First-principles data

We ran DFT-r2SCAN on CdMgS<sub>3</sub>Zn (P1) and found that its hole mass (harmonic mean over directions) is 0.505 m_e, its shear modulus (Hill average) is 23.22 GPa, its Young's modulus (Hill average) is 62.28 GPa, its Poisson's ratio (Hill average) is 0.341 and its longitudinal speed of sound in a polycrystal is 5.115 km/s.
When MgO<sub>6</sub>Ta<sub>2</sub> (C2/m) is calculated with HISS+SOC (remark: doubtful), the hole mass (harmonic mean over directions) is 2.151 m_e.
We ran rVV10 on Bi<sub>2</sub>GeSb<sub>2</sub>Te<sub>7</sub> (P-3m1) (remark: doubtful: the gap is so narrow that the bands may be inverted) and found that its hole mass (harmonic mean over directions) is 0.078 m_e.
When KRhTe2 (P-3m1) is calculated with DFT-PBEsol, the hole mass (harmonic mean over directions) is 0.589 m_e, the shear modulus (Hill average) is 25.35 GPa, the Young's modulus (Hill average) is 64.29 GPa, the elastic constant C11 is 97.28 GPa and the elastic constant C12 is 34.20 GPa.
When Cl<sub>4</sub>InNaRb<sub>2</sub> (P2/m) is calculated with vdW-DF2, the hole mass (harmonic mean over directions) is 1.547 m_e.
When Mg2AgInSe4 (I-42m) is calculated with optB86b-vdW, the hole mass (harmonic mean over directions) is 0.346 m_e.
We ran DFT-r2SCAN on Cd<sub>2</sub>Se<sub>5</sub>Sn<sub>2</sub>Zn (R3m) and found that its hole mass (harmonic mean over directions) is 0.847 m_e.
We ran HLE17 on Al<sub>4</sub>As<sub>6</sub>GaIn (P3m1) and found that its hole mass (harmonic mean over directions) is 0.294 m_e.
When Cu<sub>2</sub>LiNaS<sub>2</sub> (Imm2) is calculated with DFT-r2SCAN, the hole mass (harmonic mean over directions) is 0.330 m_e, the highest zone-centre vibration of the computed cell is 352.4 cm⁻¹ and the energy of mixing from NaCuS and LiCuS in the P63/mmc structure is 14.41 meV/atom.
We ran DFT-r2SCAN on AlCdGaSe<sub>3</sub>Te (P1) and found that its hole mass (harmonic mean over directions) is 0.425 m_e.
When Hf<sub>2</sub>SSe<sub>5</sub>Zr (P3m1) is calculated with OFR2, the hole mass (harmonic mean over directions) is 0.284 m_e.
When CaI<sub>3</sub>PZn<sub>2</sub> (Pm) is calculated with DFT-r2SCAN, the hole mass (harmonic mean over directions) is 0.876 m_e.
We ran LDA+SOC on Al<sub>6</sub>As<sub>4</sub>PSb (P3m1) (remark: doubtful: the gap is so narrow that the bands may be inverted) and found that its hole mass (harmonic mean over directions) is 0.252 m_e.
We ran DFT-r2SCAN on Cd<sub>3</sub>S<sub>4</sub>Te<sub>2</sub>Zn<sub>3</sub> (P3m1) and found that its hole mass (harmonic mean over directions) is 0.304 m_e.
We ran rVV10 on SbScSnTe<sub>4</sub> (R3m) and found that its hole mass (harmonic mean over directions) is 0.419 m_e, its shear modulus (Hill average) is 21.19 GPa, its Young's modulus (Hill average) is 53.45 GPa, its elastic constant C11 is 68.62 GPa and its elastic constant C12 is 21.52 GPa.
When cubic perovskite Cl<sub>3</sub>CsMg is calculated with DFT-r2SCAN (remark: doubtful), the hole mass (harmonic mean over directions) is 1.330 m_e.
When Se<sub>3</sub>SnZn (R-3) is calculated with TASK, the hole mass (harmonic mean over directions) is 0.446 m_e.
When Br<sub>5</sub>GaLi<sub>4</sub> (I4/m) is calculated with DFT-r2SCAN, the hole mass (harmonic mean over directions) is 0.477 m_e.
We ran DFT-PBEsol on Au2ZrCl6 (P-3m1) (remark: doubtful) and found that its hole mass (harmonic mean over directions) is 0.676 m_e.
We ran MS-B86bl on Mg<sub>3</sub>Se<sub>4</sub>Zn (I-42m) and found that its hole mass (harmonic mean over directions) is 0.501 m_e.
When Mg<sub>2</sub>Se<sub>3</sub>TeZn<sub>2</sub> (Cm) is calculated with DFT-PBEsol (remark: doubtful), the hole mass (harmonic mean over directions) is 0.381 m_e.
When AgS<sub>2</sub>Sc (P-42<sub>1</sub>m) is calculated with TM, the hole mass (harmonic mean over directions) is 0.549 m_e.
When triclinic ordered In0.5Ga0.25Al0.25Sb0.75P0.25 (P1, No. 1) is calculated with DFT-PBEsol (remark: doubtful: the gap is so narrow that the bands may be inverted), the hole mass (harmonic mean over directions) is 0.056 m_e.
When InGeO3 (P-31m) is calculated with DFT (LDA), the hole mass (harmonic mean over directions) is 0.798 m_e.
We ran r2SCAN+D3(BJ) on H<sub>2</sub>O<sub>6</sub>Sb<sub>2</sub>Zr (P-3m1) and found that its hole mass (harmonic mean over directions) is 2.409 m_e.
When AuPS2 (Cm) is calculated with PBEsol+D3(BJ), the hole mass (harmonic mean over directions) is 0.753 m_e.
We ran AM05 on AlLuO<sub>6</sub>W (P312) and found that its hole mass (harmonic mean over directions) is 1.670 m_e.
When Al<sub>4</sub>As<sub>3</sub>InP<sub>2</sub> (R3m) is calculated with DFT-r2SCAN, the hole mass (harmonic mean over directions) is 0.302 m_e.
We ran DFT-r2SCAN on AlCa<sub>2</sub>GaO<sub>10</sub>Ta<sub>2</sub> (C2) and found that its hole mass (harmonic mean over directions) is 2.425 m_e and its highest zone-centre vibration of the computed cell is 927.9 cm⁻¹.
We ran DFT-PBEsol on KNaZn2P2 (P4mm) (remark: doubtful) and found that its hole mass (harmonic mean over directions) is 0.477 m_e.
When Cl<sub>6</sub>IrNaRb<sub>2</sub> (I4/m) is calculated with DFT-PBEsol (remark: doubtful), the hole mass (harmonic mean over directions) is 2.382 m_e.
When Al2SSe2 (I41md) is calculated with TASK, the hole mass (harmonic mean over directions) is 0.603 m_e.